First-principles data

The (100) facet of tetragonal SnSi5 in I-4m2, no. 119 (H-terminated 7.9 Å slab) was studied in PBE (remark: doubtful: it includes the strain energy of another functional's geometry), where its surface formation energy with respect to the bulk and H2 molecules equals 0.145 J/m².

The (001) facet of Ge (H-terminated 14.4 Å slab) was studied in PBE, where its surface formation energy with respect to the bulk and H2 molecules equals 0.610 J/m².

Within PET-OMat-S (machine-learned potential), the (110) surface of zinc-blende SiGe in F-43m (5.9 Å film, hydrogen-capped) is found to have a surface formation energy with respect to the bulk and H2 molecules of 0.150 J/m².

Within PET-OMAD-S (machine-learned potential), the (10-10) facet of hexagonal Ge3Si in P63mc, no. 186 (H-terminated 6.9 Å slab) is found to have a surface formation energy with respect to the bulk and H2 molecules of 0.238 J/m².

The (001) facet of Si (H-terminated 21.7 Å slab) was studied in PW91 (remark: doubtful: it includes the strain energy of another functional's geometry), where its surface formation energy with respect to the bulk and H2 molecules equals 0.469 J/m².

Within PBEsol, the (110) facet of 3C-SiC (H-terminated 6.2 Å slab) is found to have a surface formation energy with respect to the bulk and H2 molecules of -0.044 J/m².

The (110) surface of SnSiGe2 in I-42d (6.3 Å film, hydrogen-capped) was studied in PBE, where its surface formation energy with respect to the bulk and H2 molecules equals 0.327 J/m².

The (110) facet of zinc blende SnGe (H-terminated 6.6 Å slab) was studied in optB88-vdW (remark: doubtful: it includes the strain energy of another functional's geometry), where its surface formation energy with respect to the bulk and H2 molecules equals 0.511 J/m².

The (101) facet of bct C in I4/mmm, no. 139 (H-terminated 10.8 Å slab) was studied in LDA, where its surface formation energy with respect to the bulk and H2 molecules equals -0.732 J/m².

Within SevenNet-0 (machine-learned potential), the (11-20) facet of trigonal Si3GeSn2 in P3m1, no. 156 (H-terminated 6.2 Å slab) is found to have a surface formation energy with respect to the bulk and H2 molecules of 0.123 J/m².

Within PBE, the (11-20) surface of Sn2SiGe3 in P3m1 (4.2 Å film, hydrogen-capped) is found to have a surface formation energy with respect to the bulk and H2 molecules of 0.288 J/m².

The (010) facet of orthorhombic SnSi2Ge3 in Imm2, no. 44 (H-terminated 6.1 Å slab) was studied in PET-MAD-S 1.6 (machine-learned potential), where its surface formation energy with respect to the bulk and H2 molecules equals 0.326 J/m².

The (0001) facet of lonsdaleite-type Sn (H-terminated 11.3 Å slab) was studied in SevenNet-l3i5 (machine-learned potential), where its surface formation energy with respect to the bulk and H2 molecules equals 0.653 J/m².

The (11-20) facet of trigonal SnSi3 in P3m1, no. 156 (H-terminated 8.0 Å slab) was studied in MACE-MPA-0 (machine-learned potential), where its surface formation energy with respect to the bulk and H2 molecules equals 0.064 J/m².

The (100) facet of tetragonal Ge5Si in I-4m2, no. 119 (H-terminated 6.1 Å slab) was studied in PBE, where its surface formation energy with respect to the bulk and H2 molecules equals 0.309 J/m².

Within SevenNet-l3i5 (machine-learned potential), the (11-20) facet of trigonal Si3Ge2Sn in P3m1, no. 156 (H-terminated 4.0 Å slab) is found to have a surface formation energy with respect to the bulk and H2 molecules of 0.300 J/m².